First-principles data

Compound  Case  Functional  Remark  Result
glassy Na2Si2O5  reaction Si-O + H2O → Si-OH + H-O of one molecule with one Si-O bond, attack at Si with 4 O nearest neighbors, breaking a typical 1.63 Å bond to O, which has 2 Si and 1 Na neighbors and bond angles of 117° and 122° with that bond  r2SCAN on r2SCAN+rVV10 geometries  barely checked against measurements; a learned potential made the glass; other bonds change too; probably about 0.2 eV too low, to judge by coupled cluster on molecules; the search is unsure in glasses with a metal; the highest of 2 saddles; includes the molecule's move from another atom, where it may react more easily; a higher saddle may lie on the way  ΔE‡ relative to the molecule's lowest minimum beside the bond 2.17 eV
α-quartz SiO2(0001) surface with 9.7 geminal OH groups per nm²  etch step (*O)SiF3 + NH3(g) → *OH + SiF3(NH2)(g) (NH3 breaking the last Si-O back bond; once the site has reacted with 1 HF), cell area 1.44 nm²  RPBE//r2SCAN+rVV10  r2SCAN+rVV10 missed its lab check on barriers; a higher saddle may lie on the way  barrier height ΔE‡ above the adsorbed pre-reaction complex 1.11 eV; barrier height relative to the separated reactants 0.60 eV; energy barrier for the reverse reaction, starting from an intermediate 0.68 eV
amorphous Si3N4 with 4.3 F and 4.3 NH per nm²  reaction N-H* + RuO4 → N-RuO3(OH)*, 1.16 nm² cell  rev-vdW-DF2//r2SCAN+rVV10  r2SCAN+rVV10 missed its lab check on barriers; a lower path may exist; its edge-sharing tetrahedra may be unusually reactive; one patch of a glass that a learned potential made; the slab has a lower form  barrier height measured from the adsorbed state 1.75 eV; TS energy relative to separated reactants 1.29 eV
amorphous Si2N2O  reaction Si-O + HCl → Si-Cl + H-O of one molecule with one Si-O bond, at the bond with the lowest transition state found  PBE0-D3(BJ) on r2SCAN+rVV10 geometries  barely checked against measurements; a learned potential made the glass; probably about 0.2 eV too low, to judge by coupled cluster on molecules; the molecule may have easier ways to react; the attacked bond doesn't fully break  ΔE‡ relative to the molecule's lowest minimum beside the bond 0.40 eV